Computed values

GeBr3 (No. 148), keeping the GeI3 lattice / evGW0@r2SCAN / theoretical smallest direct gap 6.080 eV
Sc4BSb2 (I4/mmm) / r²SCAN / lattice constant a 4.558 Å / lattice constant c 14.84 Å / density 4.678 g/cm³ / mean distance to the nearest neighbour 2.492 Å / shortest distance from B to its first shell of neighbours 2.279 Å / longest distance from B to its first shell of neighbours 2.342 Å
Ti4Rh4Sb3As (No. 215) / LAK / formation energy -0.9 eV/atom
Ca3MgZn2N2As2 (No. 6) / r²SCAN / median energy of the optical transitions 4.167 eV
Hf2ZnAl (Amm2) / GGA-PBEsol / volume 18 Å³/atom
Ca2Rh3Zn (No. 166) / PBEsol+SOC / density of states within about 0.2 eV of the Fermi level 0.834 states/eV per atom
TiAlO3 (No. 62) / BEEF-vdW / volume 9 Å³/atom
Mn3Fe2Co2 (No. 69), under uniaxial strain of +1.6% in the [001] direction / GGA-PBEsol / theoretical band gap 0.0 eV
Ba2InO3Br (No. 129) / HSE (remark: doubtful: it includes the strain energy of another functional's geometry) / formation energy -2.3 eV/atom
Hf3Rh2PtAl3 (P-62m) / SevenNet-0 (machine-learned potential) (remark: doubtful: it relaxed to a cell whose proportions differ from the given one's by over 8%) / lowest optical phonon at the zone centre (negative if imaginary) 64.67 cm⁻¹
Ag2SiS3 (No. 14), under uniaxial strain of +1% in the [010] direction / GGA-PBEsol / volume 21 Å³/atom
TiCu5 (No. 216) / GGA-PBEsol / formation energy 0.0 eV/atom
As4Te5 (P21/m), at 1 GPa / B3LYP / theoretical band gap 1.6 eV
Mg8S5Se2Te (No. 156) / HSE / volume 25 Å³/atom
MoCu3Co2 (No. 187) / GGA-PBEsol / formation energy 0.3 eV/atom
Mo2SSe2Te (No. 156), biaxial ε∥ = +1%, (0001) plane / r2SCAN+rVV10 / volume 21 Å³/atom